## monoclinic LaMgSiO₄F (C2/c)
r2SCAN+rVV10 results
heat of formation: -3.6 eV atom⁻¹